DFT results

At the HSE06 level, Ta6NbWC4N4 in Fmm2 (-1% uniaxial deformation along [010]) shows a computed band gap of 0.0 eV.